Calculated properties

monoclinic HfTiN (C2/m)
functional: r²SCAN
interband ε2 (0.5 eV): 41
interband ε2 (0.75 eV): 26
interband ε2 (1 eV): 23
interband ε2 (1.25 eV): 21
interband ε2 (1.5 eV): 17
interband ε2 (2 eV): 15

AgMn7O12 (Im-3)
functional: r2SCAN+U
interband ε2 (0.5 eV): 4.6
interband ε2 (0.75 eV): 4.9
interband ε2 (1 eV): 6.0
interband ε2 (1.25 eV): 5.0
interband ε2 (1.5 eV): 2.8
interband ε2 (2 eV): 4.3